## reaction TiCl$_{4}$(AsH$_{3}$)(g) + e⁻ → TiCl$_{3}$(AsH$_{3}$)⁺(g) + Cl(g) + 2e⁻
B2GP-PLYP-D3(BJ)//ωB97X-D3(BJ) results
remark: not checked against measurements
0 K thermochemical limit for the reaction: 10.74 eV

## gas-phase negative ion formation via e⁻ + WOS$_{2}$ → WS$_{2}$⁻ + O
ωB97M-V//ωB97X-D3(BJ) results
remark: not checked against measurements
0 K thermochemical limit for the reaction: 3.77 eV

## SiF$_{3}$⁺ + NiPr$_{2}$ + 2e⁻ channel in electron ionization of gas-phase SiF$_{3}$(NiPr$_{2}$)
r2SCAN-D4//ωB97X-D3(BJ) results
remark: not checked against measurements
0 K thermochemical limit for the reaction: 13.40 eV

## gas-phase dissociative electron attachment e⁻ + MgCl(NEt2) → MgCl + NEt2⁻
r2SCAN-D4//ωB97X-D3(BJ) results
remark: not checked against measurements
0 K thermochemical limit for the reaction: 2.15 eV

## dissociative attachment process e + POF$_{2}$ → F⁻ + POF in the gas phase
ωB97M-V//ωB97X-D3(BJ) results
remark: not checked against measurements
0 K thermochemical limit for the reaction: -0.24 eV

## dissociative attachment process e + CH$_{2}$CN → H⁻ + CHCN in the gas phase, parent molecule: cyanomethyl radical
PBE0-D3(BJ)//ωB97X-D3(BJ) results
remark: not checked against measurements
0 K thermochemical limit for the reaction: 3.68 eV

## the gas-phase dissociative electron attachment e⁻ + SiH2Ph → SiHPh⁻ + H
PBE0-D3(BJ)//ωB97X-D3(BJ) results
remark: not checked against measurements
0 K thermochemical limit for the reaction: 1.62 eV

## gas-phase negative ion formation via e⁻ + ReOCl$_{2}$ → ReOCl⁻ + Cl
CCSD(T)//ωB97X-D3(BJ) results
remark: not checked against measurements; some of this molecule's thresholds have a large triples correction
0 K thermochemical limit for the reaction: 2.04 eV

## gas-phase dissociative electron attachment e⁻ + BCl2(NMe3) → BCl2⁻ + NMe3
B2GP-PLYP-D3(BJ)//ωB97X-D3(BJ) results
remark: not checked against measurements
0 K thermochemical limit for the reaction: 0.22 eV

## dissociative attachment process e + TiOBr$_{2}$ → O⁻ + TiBr$_{2}$ in the gas phase
CCSD(T)//ωB97X-D3(BJ) results
remark: not checked against measurements; some of this molecule's thresholds have a large triples correction
0 K thermochemical limit for the reaction: 5.43 eV

## gas-phase dissociative electron attachment e⁻ + Si(iPr)Cl3 → SiCl3⁻ + iPr
PBE0-D3(BJ)//ωB97X-D3(BJ) results
remark: not checked against measurements
0 K thermochemical limit for the reaction: 0.74 eV

## gas-phase dissociative electron attachment e⁻ + Hf(OMe)4(CO) → Hf(OMe)3(CO)⁻ + OCH3
B2GP-PLYP-D3(BJ)//ωB97X-D3(BJ) results
remark: not checked against measurements
0 K thermochemical limit for the reaction: 3.92 eV

## FeH(CO)$_{2}$⁻ formation from gaseous FeH(CO)$_{3}$ by electron-induced dipolar dissociation with loss of CO⁺
B2GP-PLYP-D3(BJ)//ωB97X-D3(BJ) results
remark: not checked against measurements; the double hybrid and the other functionals disagree
0 K thermochemical limit for the reaction: 14.91 eV

## gas-phase dissociative electron attachment e⁻ + 4-CF3C6H4NH2 → C6H6N⁻ (SMILES Nc1cc[c]cc1) + CF3, parent molecule: 4-(trifluoromethyl)aniline
B2GP-PLYP-D3(BJ)//ωB97X-D3(BJ) results
remark: not checked against measurements
0 K thermochemical limit for the reaction: 3.84 eV

## gas-phase negative ion formation via e⁻ + MoOF$_{3}$ → MoF$_{3}$⁻ + O
CCSD(T)//ωB97X-D3(BJ) results
remark: not checked against measurements; a large triples correction; a ground state's spin is unsure
0 K thermochemical limit for the reaction: 4.78 eV

## the gas-phase ion-pair formation e⁻ + Ga(NH2)3 → Ga(NH2)2⁺ + NH2⁻ + e⁻
r2SCAN-D4//ωB97X-D3(BJ) results
remark: not checked against measurements
0 K thermochemical limit for the reaction: 9.77 eV

## process SnHF(g) + e⁻ → SnF(g) + H⁺(g) + 2e⁻
B2GP-PLYP-D3(BJ)//ωB97X-D3(BJ) results
remark: not checked against measurements
0 K thermochemical limit for the reaction: 16.03 eV

## gas-phase dissociative electron attachment e⁻ + MoCl5(NHMe2) → MoCl4(NHMe2)⁻ + Cl
r2SCAN-D4//ωB97X-D3(BJ) results
remark: not checked against measurements
0 K thermochemical limit for the reaction: -0.42 eV

## gas-phase dissociative ionization e⁻ + SiCl3(acac) → SiCl2(acac) + Cl⁺ + 2 e⁻, acac: acetylacetonato
B2GP-PLYP-D3(BJ)//ωB97X-D3(BJ) results
remark: not checked against measurements
0 K thermochemical limit for the reaction: 15.77 eV

## the gas-phase dissociative electron attachment e⁻ + RhCl(PF3) → RhCl⁻ + PF3
B2GP-PLYP-D3(BJ)//ωB97X-D3(BJ) results
remark: not checked against measurements; a ground state's spin is unsure
0 K thermochemical limit for the reaction: 0.51 eV

## the gas-phase ion-pair formation e⁻ + GeF4(thf) → GeF3(thf)⁺ + F⁻ + e⁻, thf: tetrahydrofuran
ωB97M-V//ωB97X-D3(BJ) results
remark: not checked against measurements
0 K thermochemical limit for the reaction: 8.57 eV

## process e⁻ + InH$_{2}$(OH) → InH$_{2}$⁻ + OH (DEA, gas phase)
CCSD(T)//ωB97X-D3(BJ) results
remark: not checked against measurements
0 K thermochemical limit for the reaction: 2.58 eV

## the gas-phase dissociative electron attachment e⁻ + SiMe(NCO) → Si(NCO)⁻ + CH3
CCSD(T)//ωB97X-D3(BJ) results
remark: not checked against measurements
0 K thermochemical limit for the reaction: 1.82 eV

## gas-phase ion-pair formation e⁻ + Mo(dmae) → Mo⁻ + dmae⁺ (rearranged) + e⁻, dmae: 2-dimethylaminoethoxo
B2GP-PLYP-D3(BJ)//ωB97X-D3(BJ) results
remark: not checked against measurements
0 K thermochemical limit for the reaction: 7.70 eV